DFT results

TaW2 [P-3m1] was studied in r²SCAN, where its formation energy equals -0.09 eV per atom.